Computed values

1. rhombohedral Sb₂Te₃(0001) on a monoclinic Ta₂O₅(100) substrate: r2SCAN+rVV10 work of separation 0.293 J/m², shortest distance across 3.11 Å, interface dipole -0.0415 eV
2. tetragonal Cu₂CdSiTe₄(103) on an orthorhombic CaSc₂O₄(100) substrate: r2SCAN+rVV10 work of separation 0.641 J/m², shortest distance across 1.91 Å, interface dipole 1.16 eV